{"compound": "InGaZnO4", "space_group": "P2/m", "system": "vacancy of In, Ga and Zn ordered in rows, charge -2, spin 1/2, on the In site with 6 O at a mean 2.19 Å, about Cs symmetry, nucleus: In with 6 O at 2.13 to 2.23 Å, 5.07 Å from the atom with the most spin, mean of 2 alike", "method": "PBEsol on HSE06 geometries", "remark": "the sign means little, as η is near 1", "¹¹⁵In nuclear quadrupole coupling constant [MHz]": 146}
{"compound": "bixbyite indium oxide", "space_group": "Ia-3", "system": "N interstitial (N_i), charge 0, spin 1/2, about C1 symmetry, nucleus: In with 6 O at 2.12 to 2.34 Å and 1 N at 2.13 Å, 2.13 Å from the atom with the most spin", "method": "DD-PBE0 on HSE06 geometries", "¹¹⁵In nuclear quadrupole coupling constant [MHz]": -221, "spin density integrated over the atom's Voronoi cell [electrons]": -0.002}